Crystal & Method & Energy change from the start [eV] \\
\hline
Si: silicon with 3 Si removed, in charge state −2, structure d551b6 & PBEsol & -1.34 \\
GaN: the GaN(10−10) surface with 1 Ga and 4 H added, structure c60c56 & PBEsol & -2.42 \\
MoSe2: monolayer MoSe2 with 3 O and 1 H added, and 1 Se removed, structure 7f1f72 & PBEsol & -3.67 \\
HfO2: the (−111) surface of monoclinic HfO2 with 4 H added and 1 O removed, structure b67700 & PBEsol & -1.53 \\
Al2O3: α-Al2O3 with 1 Hf, 2 O and 1 H added, and 1 Al removed, in charge state +2, structure 185eae & r²SCAN & -1.22 \\
ZrO2: monoclinic ZrO2 with 1 C added and 3 O removed, in charge state −1, structure 763fc7 & PBEsol & -0.85 \\
structure 87241d of the +1 charged defect formed in MgO by addition of 1 C, 1 O and 3 H and removal of 1 Mg & PBEsol & -0.02 \\
SiO2: α-quartz with 2 C, 1 O and 2 H added, structure a7edff & PBEsol & -0.39 \\
SiC: 4H-SiC with 2 Al and 1 C added, and 3 Si removed, in charge state −2, structure cc5f8c & PBEsol & 0.09 \\
InAs: InAs with 4 As added, in charge state +1, structure cc106a & PBEsol & -0.30 \\